At the PBEsol level, Rh2Cu3 (I4/mmm) (remark: without LO-TO splitting) shows a top zone-centre optical mode of 254 cm^-1.
According to r²SCAN, tetragonal ordered Ag2Te0.5Se0.5 (P4mm) has a CBM effective mass of 0.22 m_e.
At the PET-MAD-S 1.6 (machine-learned potential) level, SrCa5Ga4As8 (C2) shows an incompressibility of 49 GPa.
At the HSE06 level, monoclinic Cl5 F1 Na2 Sn1 (Cm) shows a volume of 24 Å³/atom.
According to r²SCAN, orthorhombic Al1 O1 P1 Zn1 (Pca21) has a harmonic mean of the directional hole effective masses of 0.798 m_e.
At the PBEsol level, orthorhombic As1 Cs1 H2 (Amm2) shows a volume of 22 Å³/atom.
At the HSE06 level, NiB (Cmcm) (-3% uniaxial strain along [010]) (remark: without LO-TO splitting) shows a top zone-centre optical mode of 813 cm^-1.
At the HSE06 level, trigonal P2 Ta1 V1 (P-3m1) (in the unit cell of VWP2) shows a near-Fermi-level density of states (DOS, window half-width ≈ 0.2 eV) of 0.312 states/eV per atom.